Calculations on HfZr3Pt2 (P4mm) with r²SCAN+SOC yield a formation energy from the elements of -0.78 eV per atom.